Calculated properties

| Compound | System | Theory | Remark | Result |
|---|---|---|---|---|
| Co(CH3)Cl* on Al/Co-terminated CoAl(110) | - | rev-vdW-DF2 | - | minimum adsorbate–surface Co–Al distance 2.29 angstrom; nearest-neighbor distance from adsorbate Co to surface Co 2.47 angstrom; minimum adsorbate–surface C–Co distance 2.07 angstrom; minimum adsorbate–surface Cl–Co distance 2.28 angstrom; adsorbate Co–C bond length 2.02 angstrom; adsorbate Co–H bond length 1.66 angstrom |
| CoCp(CO)2 adsorbed on bare RuAl(110) | undissociated, 1.00 molecules/nm² | r²SCAN+rVV10 | - | shortest Co-Al bond length between adsorbate and surface 2.54 angstrom; shortest C-Ru bond length between adsorbate and surface 1.97 angstrom; shortest C-Al bond length between adsorbate and surface 2.26 angstrom; shortest O-Ru bond length between adsorbate and surface 2.25 angstrom; largest adsorption-induced change in Co-C bond length 0.272 angstrom; largest adsorption-induced change in C-O bond length 0.089 angstrom |
| dicobalt hexacarbonyl tert-butylacetylene adsorbed on bare AlN(10-10) | undissociated, 0.59 molecules/nm² | r²SCAN+rVV10 | at best metastable, as a reacted form is lower in r2SCAN+rVV10 | shortest Co-Al bond length between adsorbate and surface 2.62 angstrom; shortest O-Al bond length between adsorbate and surface 1.97 angstrom; shortest C-N bond length between adsorbate and surface 1.38 angstrom; largest adsorption-induced change in Co-C bond length 0.168 angstrom; largest change in Co-Co bond length on adsorption 0.157 angstrom; largest adsorption-induced change in C-O bond length 0.127 angstrom |